DFT results

Task: estimate the PBEsol ΔSCF on r2SCAN+rVV10 geometries result for a C atom (bonded to 3 H and C; C-C 1.53 Å; one of 2 alike) of intact adsorbed AlEt3 on β-Si3N4(0001) with 6.0 OH and 6.0 NH per nm² (coverage 0.67 per nm²) (remark: its lab check passed, but had no case like this; the surface is metastable, as it has a lower form).
Answer: EB(C 1s) (adsorbate-free surface E_vac = 0, calibrated to one experimental line) 289.74 eV

Q: What does PBEsol ΔSCF on r2SCAN+rVV10 geometries give for a C atom (in C3H6O2; bonded to 2 H and 2 C) of reacted EtCOOH (turned into C4H9O2 (with CH3 from the slab, on Si)) on TMS-silylated amorphous SiO2 with 2.1 O-SiMe3 and 2.1 OH per nm² (adsorbate coverage of 0.69 per nm²) (remark: its lab check passed, but had no case like this; one small patch, and a learned potential made the glass; the surface is metastable, as it has a lower form; other products may be lower)?
A: The EB(C 1s) (adsorbate-free surface E_vac = 0, calibrated to one experimental line) is 289.59 eV.

Task: estimate the HSE06 ΔSCF on r2SCAN+rVV10 geometries result for a C atom (bonded to H, 2 C and Hf; one of 10 alike) of intact adsorbed HfCp2Cl2 on surface-hydroxylated m-HfO2(-111) (2.3 OH_t and 2.3 OH_br per nm²) (adsorbate coverage of 0.76 per nm²) (remark: its lab check passed, but had no case like this).
Answer: EB(C 1s) (adsorbate-free surface E_vac = 0, calibrated to one experimental line) 289.70 eV